r²SCAN+rVV10 predicts that ZnSnBiAs (R3m) has a net magnetic moment of 0.00 μB/atom.
r2SCAN gives CaAg2Te2 (P-3m1) a net magnetic moment of 0.00 μB/atom.
r2SCAN predicts that double perovskite Gd2ZnTiO6 has a net magnetic moment of 0.00 μB/atom.
r²SCAN+rVV10 gives Y6P5 (C2/m, #12) a net magnetic moment of 0.00 μB/atom.
r²SCAN+U predicts that double perovskite Ba2CoReO6 has a net magnetic moment of 0.20 μB/atom.
r2SCAN predicts that BiOF (Pbcm, #57) has a net magnetic moment of 0.00 μB/atom.
r²SCAN+rVV10 predicts that CsNaF2 (P4/nmm) has a net magnetic moment of 0.00 μB/atom.
r2SCAN predicts that Ca3GaAs3 (Pnma, #62) has a net magnetic moment of 0.00 μB/atom.
HSE06 predicts that Rb2TiO3 (Cmce) has a net magnetic moment of 0.00 μB/atom.
r2SCAN gives YPd5As (P4/mmm, #123) a net magnetic moment of 0.00 μB/atom.
r2SCAN gives Sr6YAl(BO3)6 (R-3) a net magnetic moment of 0.00 μB/atom.
r2SCAN predicts that Zr2TaTe6 (C2/m, #12) has a net magnetic moment of 0.00 μB/atom.
HSE06 predicts that Li2ZnSiTe4 (I-42m) has a net magnetic moment of 0.00 μB/atom.
r2SCAN predicts that CaCuSF (P4/nmm, #129) has a net magnetic moment of 0.00 μB/atom.
r2SCAN predicts that YNi5Ge3 (Pnma, #62) has a net magnetic moment of 0.00 μB/atom.
HSE06+D3 predicts that Dy3AlS6 (Cmc2_1, #36) (remark: 4f moments left out) has a net magnetic moment of 0.00 μB/atom.